* hexagonal AlPo (P63/mmc, #194): r²SCAN+rVV10 distance to the next valence band 0.78 eV
* cubic NiCoHf2 (Fm-3m, #225): DFT-r2SCAN nearest neighbours (Hf–Co) 2.74 Å, nearest neighbours (Hf–Ni) 2.74 Å
* Rb3Ce2CdS6 (C2/m): r²SCAN+rVV10 mean Bader basin volume (Rb) 27.5 Å³, mean Bader basin volume (Ce) 19.3 Å³, mean Bader basin volume (Cd) 18.1 Å³, mean Bader basin volume (S) 32.3 Å³
* triclinic Sn2MnBaF8 (P-1, #2): r²SCAN+U+rVV10 bulk over shear modulus 2.72, longitudinal sound speed 3.15 km/s, transverse sound speed 1.57 km/s, mean sound speed 1.76 km/s, Debye temperature 210 K, minimum lattice thermal conductivity 0.56 W/(m K)